First-principles data

Ni7AuAl4 (Pm) by r²SCAN+rVV10 → electronic DOS in a window of about ±0.4 eV centered on the Fermi energy 0.527 states/eV per atom